Calculated properties

Task: estimate the HSE06+D3(BJ) result for a sheet of TaFeTe2 (P3m1) (3 layers) (remark: doubtful: the cells may be in different spin or electronic states, so their differences needn't come from the stated change).
Answer: work function Φ 4.03 eV

Q: What does DFT (r2SCAN) give for a (1 0 0) slab of tetragonal NbNiAl₂ (I4̄m2, #119) (film 7.5 angstroms in thickness)?
A: The work function Φ is 4.03 eV.

Task: estimate the r2SCAN+SOC result for a S dopant on a P site (SP) (5-fold site) in orthorhombic Ca₂Ni₄ZnP₃ (C222, #21) (sublattice concentration 1/9) (remark: doubtful: it includes the strain energy of another functional's geometry).
Answer: energy of substitution -0.04 eV

Q: What does r2SCAN+D3(BJ) give for MgS2C2O6F6 (R-3) (remark: doubtful)?
A: The directional harmonic mean hole mass ⟨1/mh*⟩⁻¹ is 7.668 m0.

Q: What does r2SCAN+SOC give for Li substituting for Ca in Ca2MgCu3Sn4 (C222) (1 in 6)?
A: The DOS near EF (about ±0.4 eV) is 0.363 states/eV per atom.

Task: estimate the mBEEF result for hexagonal Zr₃Ti₃CoSe₂ (P6̄2m, #189).
Answer: DOS near EF (about ±0.4 eV) 0.765 states/eV per atom

Task: estimate the HSE12 result for a (112̄0) slab of trigonal Ga₃N₂P (P3m1, #156) (film 10.2 angstroms in thickness).
Answer: calculated bandgap energy 1.26 eV

Task: estimate the PET-MAD-S 1.6 (machine-learned potential) result for a (0 1 0) slab of monoclinic BaAuSbSe₃ (P2₁/m, #11) (film 6.1 angstroms in thickness).
Answer: E_surf 0.42 J/m^2

Task: estimate the HISS result for Pb substituting for Ga in Ba3Ga2Ge2 (Immm) (1 in 10).
Answer: DOS near EF (about ±0.4 eV) 0.286 states/eV per atom

Q: What does DFT-PBEsol give for a (0001) slab of trigonal AuAg (P3̄m1, #164) (film 9.5 angstroms in thickness)?
A: The DOS near EF (about ±0.2 eV) is 0.286 states/eV per atom.

Q: What does DFT (LDA) give for the (001) surface of Rb2TcBr2I4 (C2/m) (12.6 Å film)?
A: The DOS near EF (about ±0.2 eV) is 1.348 states/eV per atom.

Task: estimate the DFT-PBEsol result for Ti4Nb3Pd (Pmmm).
Answer: DOS near EF (about ±0.4 eV) 1.401 states/eV per atom

Q: What does DFT (LDA) give for a Br dopant on a S site (BrS) in orthorhombic Cs₂CdS₂ (Ibam, #72) (sublattice concentration 1/12) (remark: doubtful: the moment doesn't fit the electron count, so bands are partly filled on this k-mesh)?
A: The net spin magnetisation per cell is 0.881 μ_B and the maximum site-projected spin moment is 0.120 μ_B.

Q: What does r2SCAN+D3(BJ) give for a neutral S-on-Pt antisite (site 2 of 3) in SnPt3S4Se4 (P3m1) (48-atom cell)?
A: The calculated electronic gap between occupied and empty levels is 0.186 eV.

Task: estimate the PET-OMAD-S (machine-learned potential) result for a neutral Ge-on-Se antisite defect (GeSe) (site 3 of 5) in monoclinic Ge₈SSe₇ (Cm, #8) (32-atom simulation cell, with respect to the elemental phases) (remark: doubtful: it includes the strain energy of another functional's geometry).
Answer: defect formation enthalpy ΔHf 1.96 eV

Task: estimate the hybrid DFT (HSE06) result for a (1 0 0) slab of monoclinic Sr₃Cr₂O₈ (C2, #5) (film 4.3 angstroms in thickness).
Answer: net spin moment 0.15 μB per atom

Q: What does DFT (r2SCAN) give for tetragonal CaMg₂Cu₄ (I4/mmm, #139)?
A: The calculated bandgap energy is 0.00 eV.

Q: What does DFT-PBEsol give for a (1 0 0) slab of tetragonal TiMo₈ (I4/mmm, #139) (film 9.4 angstroms in thickness)?
A: The E_surf is 3.76 J/m^2.

Task: estimate the PBEsol+DMFT result for a neutral Cr-on-Co antisite defect (CrCo) in tetragonal CrCoAl₅ (P4/mmm, #123) (supercell size: 28 atoms).
Answer: max. long-lived d moment (PM state) 2.968 μ_B and maximum equal-time d-shell moment 3.336 μ_B

Task: estimate the PET-OMAD-S (machine-learned potential) result for a neutral missing Te atom (VTe) (site 3 of 6) in rhombohedral Cd₈SSeTe₆ (R3m, #160) (48-atom simulation cell, with respect to the elemental phases).
Answer: defect formation enthalpy ΔHf 2.27 eV

Task: estimate the hybrid DFT (HSE06) result for a (0 1 0) slab of monoclinic Mg₃Au₂Zn₄ (C2/m, #12) (film 6.4 angstroms in thickness).
Answer: DOS near EF (about ±0.2 eV) 0.324 states/eV per atom

Q: What does DFT (r2SCAN) give for monoclinic AuAgSn₄ (C2/m, #12)?
A: The a-axis lattice constant is 6.766 Å, the lattice parameter b is 6.692 Å and the lattice constant c is 6.752 Å.

Q: What does DFT (r2SCAN) give for a (0 1 0) slab of orthorhombic BaAg₅Ga₂ (Immm, #71) (film 3.8 angstroms in thickness)?
A: The E_surf is 0.82 J/m^2.

Q: What does hybrid DFT (HSE06) give for a sheet of SnO (Pca21) (1 layer)?
A: The CBM depth below vacuum is 2.37 eV.
Experimentally, SnO (P4/nmm) has an electron affinity of 3.8 eV (printed film about 4 nm thick, UPS).